First-principles data

gaseous TaCl(NH2), name: amidochlorotantalum by binary-encounter-Bethe (BEB) theory on Hartree-Fock orbitals with an ωB97M-V threshold (remark: not checked against measurements; Hartree-Fock's electronic state may differ from DFT's; a ground state's spin is unsure; spin-contaminated) → electron-impact ionisation rate coefficient for Maxwellian electrons at kT = 2 eV 7.8e-16 m³/s, electron-impact ionisation rate coefficient for Maxwellian electrons at kT = 3 eV 4.5e-15 m³/s, electron-impact ionisation rate coefficient for Maxwellian electrons at kT = 5 eV 2.2e-14 m³/s, electron-impact ionisation rate coefficient for Maxwellian electrons at kT = 10 eV 9.3e-14 m³/s
gaseous Rh(dmae)2, name: bis(2-dimethylaminoethoxo)rhodium by binary-encounter-Bethe (BEB) theory on Hartree-Fock orbitals with an ωB97M-V threshold (remark: not checked against measurements; Hartree-Fock's electronic state may differ from DFT's) → electron-impact ionisation rate coefficient for Maxwellian electrons at kT = 2 eV 8.6e-16 m³/s, electron-impact ionisation rate coefficient for Maxwellian electrons at kT = 3 eV 6.1e-15 m³/s, electron-impact ionisation rate coefficient for Maxwellian electrons at kT = 5 eV 3.9e-14 m³/s, electron-impact ionisation rate coefficient for Maxwellian electrons at kT = 10 eV 2.1e-13 m³/s
gaseous TaMe5, name: pentamethyltantalum by binary-encounter-Bethe (BEB) theory on Hartree-Fock orbitals with an ωB97M-V threshold (remark: not checked against measurements; Hartree-Fock's electronic state may differ from DFT's) → electron-impact ionisation rate coefficient for Maxwellian electrons at kT = 2 eV 6.3e-16 m³/s, electron-impact ionisation rate coefficient for Maxwellian electrons at kT = 3 eV 4.7e-15 m³/s, electron-impact ionisation rate coefficient for Maxwellian electrons at kT = 5 eV 2.9e-14 m³/s, electron-impact ionisation rate coefficient for Maxwellian electrons at kT = 10 eV 1.5e-13 m³/s
gaseous SiCl(NMe2)3, name: chlorotris(dimethylamino)silane by binary-encounter-Bethe (BEB) theory on Hartree-Fock orbitals with an ωB97M-V threshold (remark: not checked against measurements) → electron-impact ionisation rate coefficient for Maxwellian electrons at kT = 2 eV 8.7e-16 m³/s, electron-impact ionisation rate coefficient for Maxwellian electrons at kT = 3 eV 6e-15 m³/s, electron-impact ionisation rate coefficient for Maxwellian electrons at kT = 5 eV 3.7e-14 m³/s, electron-impact ionisation rate coefficient for Maxwellian electrons at kT = 10 eV 1.9e-13 m³/s
gaseous SiMe2(OiPr), name: isopropoxodimethylsilicon by binary-encounter-Bethe (BEB) theory on Hartree-Fock orbitals with an ωB97M-V threshold (remark: not checked against measurements) → electron-impact ionisation rate coefficient for Maxwellian electrons at kT = 2 eV 7.2e-16 m³/s, electron-impact ionisation rate coefficient for Maxwellian electrons at kT = 3 eV 4.2e-15 m³/s, electron-impact ionisation rate coefficient for Maxwellian electrons at kT = 5 eV 2.4e-14 m³/s, electron-impact ionisation rate coefficient for Maxwellian electrons at kT = 10 eV 1.2e-13 m³/s
gaseous MnI(CO), name: carbonyliodomanganese by binary-encounter-Bethe (BEB) theory on Hartree-Fock orbitals with an ωB97M-V threshold (remark: not checked against measurements; Hartree-Fock's electronic state may differ from DFT's) → electron-impact ionisation rate coefficient for Maxwellian electrons at kT = 2 eV 6.1e-16 m³/s, electron-impact ionisation rate coefficient for Maxwellian electrons at kT = 3 eV 3.9e-15 m³/s, electron-impact ionisation rate coefficient for Maxwellian electrons at kT = 5 eV 2.1e-14 m³/s, electron-impact ionisation rate coefficient for Maxwellian electrons at kT = 10 eV 9e-14 m³/s
gaseous GeH2MeCl, name: chloro(methyl)germane by binary-encounter-Bethe (BEB) theory on Hartree-Fock orbitals with an ωB97M-V threshold (remark: not checked against measurements) → electron-impact ionisation rate coefficient for Maxwellian electrons at kT = 2 eV 1.7e-16 m³/s, electron-impact ionisation rate coefficient for Maxwellian electrons at kT = 3 eV 1.7e-15 m³/s, electron-impact ionisation rate coefficient for Maxwellian electrons at kT = 5 eV 1.3e-14 m³/s, electron-impact ionisation rate coefficient for Maxwellian electrons at kT = 10 eV 7e-14 m³/s
gaseous SiH2(NMe2)2, name: bis(dimethylamino)silane by binary-encounter-Bethe (BEB) theory on Hartree-Fock orbitals with an ωB97M-V threshold (remark: not checked against measurements) → electron-impact ionisation rate coefficient for Maxwellian electrons at kT = 2 eV 5.4e-16 m³/s, electron-impact ionisation rate coefficient for Maxwellian electrons at kT = 3 eV 3.9e-15 m³/s, electron-impact ionisation rate coefficient for Maxwellian electrons at kT = 5 eV 2.4e-14 m³/s, electron-impact ionisation rate coefficient for Maxwellian electrons at kT = 10 eV 1.3e-13 m³/s
gaseous GeMe3(O2CH), name: (formato)trimethylgermane by binary-encounter-Bethe (BEB) theory on Hartree-Fock orbitals with an ωB97M-V threshold (remark: not checked against measurements) → electron-impact ionisation rate coefficient for Maxwellian electrons at kT = 2 eV 2.1e-16 m³/s, electron-impact ionisation rate coefficient for Maxwellian electrons at kT = 3 eV 2.1e-15 m³/s, electron-impact ionisation rate coefficient for Maxwellian electrons at kT = 5 eV 1.6e-14 m³/s, electron-impact ionisation rate coefficient for Maxwellian electrons at kT = 10 eV 9.7e-14 m³/s
gaseous BI2, name: boron diiodide by binary-encounter-Bethe (BEB) theory on Hartree-Fock orbitals with an ωB97M-V threshold (remark: not checked against measurements) → electron-impact ionisation rate coefficient for Maxwellian electrons at kT = 2 eV 7.4e-16 m³/s, electron-impact ionisation rate coefficient for Maxwellian electrons at kT = 3 eV 4.9e-15 m³/s, electron-impact ionisation rate coefficient for Maxwellian electrons at kT = 5 eV 2.6e-14 m³/s, electron-impact ionisation rate coefficient for Maxwellian electrons at kT = 10 eV 1.1e-13 m³/s
gaseous NFCl2, name: dichlorofluoroamine by binary-encounter-Bethe (BEB) theory on Hartree-Fock orbitals with an ωB97M-V threshold (remark: not checked against measurements) → electron-impact ionisation rate coefficient for Maxwellian electrons at kT = 2 eV 9.1e-17 m³/s, electron-impact ionisation rate coefficient for Maxwellian electrons at kT = 3 eV 9.7e-16 m³/s, electron-impact ionisation rate coefficient for Maxwellian electrons at kT = 5 eV 7.8e-15 m³/s, electron-impact ionisation rate coefficient for Maxwellian electrons at kT = 10 eV 4.7e-14 m³/s
gaseous Pt(MeCp)Me3, name: trimethyl(methylcyclopentadienyl)platinum by binary-encounter-Bethe (BEB) theory on Hartree-Fock orbitals with an ωB97M-V threshold (remark: not checked against measurements; Hartree-Fock's electronic state may differ from DFT's) → electron-impact ionisation rate coefficient for Maxwellian electrons at kT = 2 eV 1.2e-15 m³/s, electron-impact ionisation rate coefficient for Maxwellian electrons at kT = 3 eV 7.2e-15 m³/s, electron-impact ionisation rate coefficient for Maxwellian electrons at kT = 5 eV 4.1e-14 m³/s, electron-impact ionisation rate coefficient for Maxwellian electrons at kT = 10 eV 2e-13 m³/s
gaseous AlH2(SMe), name: dihydrido(methanethiolato)aluminium by binary-encounter-Bethe (BEB) theory on Hartree-Fock orbitals with an ωB97M-V threshold (remark: not checked against measurements) → electron-impact ionisation rate coefficient for Maxwellian electrons at kT = 2 eV 3.8e-16 m³/s, electron-impact ionisation rate coefficient for Maxwellian electrons at kT = 3 eV 2.9e-15 m³/s, electron-impact ionisation rate coefficient for Maxwellian electrons at kT = 5 eV 1.8e-14 m³/s, electron-impact ionisation rate coefficient for Maxwellian electrons at kT = 10 eV 8.4e-14 m³/s
gaseous HfCl3(NSi2H6), name: trichloro(disilylamido)hafnium by binary-encounter-Bethe (BEB) theory on Hartree-Fock orbitals with an ωB97M-V threshold (remark: not checked against measurements; Hartree-Fock's electronic state may differ from DFT's) → electron-impact ionisation rate coefficient for Maxwellian electrons at kT = 2 eV 3e-16 m³/s, electron-impact ionisation rate coefficient for Maxwellian electrons at kT = 3 eV 3.2e-15 m³/s, electron-impact ionisation rate coefficient for Maxwellian electrons at kT = 5 eV 2.5e-14 m³/s, electron-impact ionisation rate coefficient for Maxwellian electrons at kT = 10 eV 1.4e-13 m³/s
gaseous MnOCl2, name: dichlorooxomanganese by binary-encounter-Bethe (BEB) theory on Hartree-Fock orbitals with an ωB97M-V threshold (remark: not checked against measurements; its ionization threshold is unsure; Hartree-Fock's electronic state may differ from DFT's) → electron-impact ionisation rate coefficient for Maxwellian electrons at kT = 2 eV 1.2e-16 m³/s, electron-impact ionisation rate coefficient for Maxwellian electrons at kT = 3 eV 1.3e-15 m³/s, electron-impact ionisation rate coefficient for Maxwellian electrons at kT = 5 eV 1e-14 m³/s, electron-impact ionisation rate coefficient for Maxwellian electrons at kT = 10 eV 6.1e-14 m³/s
gaseous Ga(tBu)2, name: bis(tert-butyl)gallium by binary-encounter-Bethe (BEB) theory on Hartree-Fock orbitals with an ωB97M-V threshold (remark: not checked against measurements) → electron-impact ionisation rate coefficient for Maxwellian electrons at kT = 2 eV 1.2e-15 m³/s, electron-impact ionisation rate coefficient for Maxwellian electrons at kT = 3 eV 6.7e-15 m³/s, electron-impact ionisation rate coefficient for Maxwellian electrons at kT = 5 eV 3.6e-14 m³/s, electron-impact ionisation rate coefficient for Maxwellian electrons at kT = 10 eV 1.7e-13 m³/s
gaseous ReOCl, name: chlorooxorhenium by binary-encounter-Bethe (BEB) theory on Hartree-Fock orbitals with an ωB97M-V threshold (remark: not checked against measurements; Hartree-Fock's electronic state may differ from DFT's) → electron-impact ionisation rate coefficient for Maxwellian electrons at kT = 2 eV 2.1e-16 m³/s, electron-impact ionisation rate coefficient for Maxwellian electrons at kT = 3 eV 1.7e-15 m³/s, electron-impact ionisation rate coefficient for Maxwellian electrons at kT = 5 eV 1.2e-14 m³/s, electron-impact ionisation rate coefficient for Maxwellian electrons at kT = 10 eV 6.1e-14 m³/s
gaseous Ca(O2CH), name: (formato)calcium by binary-encounter-Bethe (BEB) theory on Hartree-Fock orbitals with an ωB97M-V threshold (remark: not checked against measurements) → electron-impact ionisation rate coefficient for Maxwellian electrons at kT = 2 eV 3.6e-15 m³/s, electron-impact ionisation rate coefficient for Maxwellian electrons at kT = 3 eV 1.2e-14 m³/s, electron-impact ionisation rate coefficient for Maxwellian electrons at kT = 5 eV 3.4e-14 m³/s, electron-impact ionisation rate coefficient for Maxwellian electrons at kT = 10 eV 9.5e-14 m³/s
gaseous SbCl4, name: antimony tetrachloride by binary-encounter-Bethe (BEB) theory on Hartree-Fock orbitals with an ωB97M-V threshold (remark: not checked against measurements) → electron-impact ionisation rate coefficient for Maxwellian electrons at kT = 2 eV 2.5e-16 m³/s, electron-impact ionisation rate coefficient for Maxwellian electrons at kT = 3 eV 2.4e-15 m³/s, electron-impact ionisation rate coefficient for Maxwellian electrons at kT = 5 eV 1.8e-14 m³/s, electron-impact ionisation rate coefficient for Maxwellian electrons at kT = 10 eV 1e-13 m³/s
gaseous LaMe, name: methyllanthanum by binary-encounter-Bethe (BEB) theory on Hartree-Fock orbitals with an ωB97M-V threshold (remark: not checked against measurements; its ionization threshold is unsure; Hartree-Fock's electronic state may differ from DFT's) → electron-impact ionisation rate coefficient for Maxwellian electrons at kT = 2 eV 5.9e-15 m³/s, electron-impact ionisation rate coefficient for Maxwellian electrons at kT = 3 eV 2e-14 m³/s, electron-impact ionisation rate coefficient for Maxwellian electrons at kT = 5 eV 5.7e-14 m³/s, electron-impact ionisation rate coefficient for Maxwellian electrons at kT = 10 eV 1.5e-13 m³/s
gaseous La(SMe)3, name: tris(methanethiolato)lanthanum by binary-encounter-Bethe (BEB) theory on Hartree-Fock orbitals with an ωB97M-V threshold (remark: not checked against measurements; Hartree-Fock's electronic state may differ from DFT's) → electron-impact ionisation rate coefficient for Maxwellian electrons at kT = 2 eV 1.3e-15 m³/s, electron-impact ionisation rate coefficient for Maxwellian electrons at kT = 3 eV 8.8e-15 m³/s, electron-impact ionisation rate coefficient for Maxwellian electrons at kT = 5 eV 4.7e-14 m³/s, electron-impact ionisation rate coefficient for Maxwellian electrons at kT = 10 eV 2.1e-13 m³/s
gaseous Ir(CO)(PF3), name: carbonyl(trifluorophosphine)iridium by binary-encounter-Bethe (BEB) theory on Hartree-Fock orbitals with an ωB97M-V threshold (remark: not checked against measurements; Hartree-Fock's electronic state may differ from DFT's) → electron-impact ionisation rate coefficient for Maxwellian electrons at kT = 2 eV 4.2e-16 m³/s, electron-impact ionisation rate coefficient for Maxwellian electrons at kT = 3 eV 2.9e-15 m³/s, electron-impact ionisation rate coefficient for Maxwellian electrons at kT = 5 eV 1.7e-14 m³/s, electron-impact ionisation rate coefficient for Maxwellian electrons at kT = 10 eV 8.4e-14 m³/s
gaseous ZrFCl3, name: trichlorofluorozirconium by binary-encounter-Bethe (BEB) theory on Hartree-Fock orbitals with an ωB97M-V threshold (remark: not checked against measurements; Hartree-Fock's electronic state may differ from DFT's) → electron-impact ionisation rate coefficient for Maxwellian electrons at kT = 2 eV 1.2e-16 m³/s, electron-impact ionisation rate coefficient for Maxwellian electrons at kT = 3 eV 1.5e-15 m³/s, electron-impact ionisation rate coefficient for Maxwellian electrons at kT = 5 eV 1.3e-14 m³/s, electron-impact ionisation rate coefficient for Maxwellian electrons at kT = 10 eV 7.9e-14 m³/s
gaseous Nb(NtBu)Cl2, name: (tert-butylimido)dichloroniobium by binary-encounter-Bethe (BEB) theory on Hartree-Fock orbitals with an ωB97M-V threshold (remark: not checked against measurements; Hartree-Fock's electronic state may differ from DFT's) → electron-impact ionisation rate coefficient for Maxwellian electrons at kT = 2 eV 4.7e-16 m³/s, electron-impact ionisation rate coefficient for Maxwellian electrons at kT = 3 eV 3.9e-15 m³/s, electron-impact ionisation rate coefficient for Maxwellian electrons at kT = 5 eV 2.7e-14 m³/s, electron-impact ionisation rate coefficient for Maxwellian electrons at kT = 10 eV 1.5e-13 m³/s